First-principles data

A-type La2O3, N_O-Si_La associate, charge +1, spin 1/2, on the O site with 6 La at a mean 2.73 Å, about Cs symmetry, nucleus: La with 6 O at 2.39 to 2.73 Å and 1 N at 2.41 Å, 2.41 Å from the atom with the most spin
functional: r2SCAN on HSE06 geometries
remark: this charge is never the stable one
integrated spin magnetization in the atom's Voronoi volume: 0.062 electrons

monoclinic HfO2 in P21/c, La on Hf's site next to Nb on Hf's site, charge +1, spin 1/2, about C1 symmetry, nucleus: La with 7 O at 2.30 to 2.42 Å, part of the defect, 4.38 Å from the atom with the most spin
functional: DFT-HSE06
integrated spin magnetization in the atom's Voronoi volume: 0.023 electrons
site-projected net spin of s character (PAW sphere): 0.003 electrons
atomic p spin population ρ_p (PAW sphere): 0.015 electrons
d-projected spin magnetization within the atom's PAW sphere: 0.003 electrons
atomic f spin population ρ_f (PAW sphere): 0.003 electrons

ordered Hf0.5Zr0.5O2 in Pc, Al_Zr-N_O associate, polar orthorhombic phase, Hf and Zr in alternate (001) planes, charge +3, spin 1/2, on the O site with 1 Hf and 2 Zr at a mean 2.11 Å, about C1 symmetry, nucleus: Hf with 7 O at 2.06 to 2.30 Å, 3.1 Å from the atom with the most spin
functional: DFT-HSE06
integrated spin magnetization in the atom's Voronoi volume: 0.010 electrons
atomic p spin population ρ_p (PAW sphere): 0.002 electrons
d-projected spin magnetization within the atom's PAW sphere: 0.006 electrons

3C-SiC in F-43m, C on Si's site next to C on Si's site, 3C polytype, charge +1, spin 1/2, about Cs symmetry, nucleus: C with 4 C at 1.57 to 1.67 Å, part of the defect, 1.57 Å from the atom with the most spin
functional: r2SCAN on HSE06 geometries
integrated spin magnetization in the atom's Voronoi volume: -0.012 electrons

antiferrodistortive SrTiO3, point defect Ru_Ti, charge -1, spin 1/2, about C4h symmetry, nucleus: Ru with 6 O at 1.99 to 2.03 Å, part of the defect and with the most spin
functional: DD-PBE0 on HSE06 geometries
remark: some of the distortion may be the host's own
integrated spin magnetization in the atom's Voronoi volume: 0.777 electrons

diamond cubic Si in Fd-3m, Te on Si's site next to a vacancy of Si, charge 0, spin 1, about C3v symmetry, nucleus: Te with 3 Si at 2.60 Å, part of the defect, 3.53 Å from the atom with the most spin
functional: DD-PBE0 on HSE06 geometries
remark: the ground state is unsure
integrated spin magnetization in the atom's Voronoi volume: 0.030 electrons

zinc-blende SiGe in F-43m, interstitial W, an ordered alloy, charge +1, spin 1/2, about C3v symmetry, nucleus: Si with 4 Ge at 2.40 to 2.43 Å and 1 W at 2.52 Å, 2.52 Å from the atom with the most spin
functional: r2SCAN on HSE06 geometries
remark: sensitive to the k-mesh
integrated spin magnetization in the atom's Voronoi volume: 0.009 electrons

rutile (TiO2), point defect Os_Ti, charge 0, spin 1, about D2h symmetry, nucleus: Os with 6 O at 1.95 to 2.01 Å, part of the defect and with the most spin
functional: DFT-HSE06
integrated spin magnetization in the atom's Voronoi volume: 1.438 electrons
site-projected net spin of s character (PAW sphere): 0.069 electrons
atomic p spin population ρ_p (PAW sphere): 0.011 electrons
d-projected spin magnetization within the atom's PAW sphere: 1.453 electrons
atomic f spin population ρ_f (PAW sphere): -0.011 electrons

diamond-cubic Ge, Sb_Ge-V_Ge associate, at the measured lattice, charge 0, spin 1/2, about Cs symmetry, nucleus: Ge with 4 Ge at 2.45 to 2.49 Å, 5.98 Å from the atom with the most spin, mean of 2 alike
functional: r2SCAN on HSE06 geometries
integrated spin magnetization in the atom's Voronoi volume: 0.020 electrons

monoclinic ZrO2 in P2_1/c, Sc_Zr-H_i associate, charge -1, spin 1/2, about C1 symmetry, nucleus: Zr with 7 O at 2.04 to 2.29 Å, 3.39 Å from the atom with the most spin
functional: DD-PBE0 on HSE06 geometries
remark: this charge is never the stable one
integrated spin magnetization in the atom's Voronoi volume: 0.052 electrons

cubic GaP, point defect Li_Ga, charge -1, spin 1/2, about C3v symmetry, nucleus: Ga with 4 P at 2.34 to 2.38 Å, 2.34 Å from the atom with the most spin, mean of 3 alike
functional: r2SCAN on HSE06 geometries
integrated spin magnetization in the atom's Voronoi volume: 0.002 electrons

orthorhombic Si2N2O in Cmc2_1, point defect Cr_Si, charge +1, spin 1/2, about C1 symmetry, nucleus: Si with 1 O at 1.61 Å and 3 N at 1.71 to 1.75 Å, 3.12 Å from the atom with the most spin
functional: DD-PBE0 on HSE06 geometries
integrated spin magnetization in the atom's Voronoi volume: 0.007 electrons

alpha-Al2O3, Hf_Al-Mg_Al associate, charge -1, spin 1/2, about C3 symmetry, nucleus: Hf with 6 O at 2.05 to 2.14 Å, part of the defect and with the most spin
functional: PBEsol on HSE06 geometries
integrated spin magnetization in the atom's Voronoi volume: 0.501 electrons

alpha-quartz SiO2 in P3221, Bi on Si's site, charge 0, spin 1/2, about C1 symmetry, nucleus: Si with 4 O at 1.59 to 1.63 Å, 1.62 Å from the atom with the most spin
functional: r2SCAN on HSE06 geometries
integrated spin magnetization in the atom's Voronoi volume: 0.001 electrons

HfSiO4 in I41/amd, Y on Hf's site next to a vacancy of O, charge 0, spin 1/2, about Cs symmetry, nucleus: Si with 3 O at 1.61 to 1.62 Å, with the most spin
functional: r2SCAN on HSE06 geometries
remark: this charge is never the stable one
integrated spin magnetization in the atom's Voronoi volume: 0.548 electrons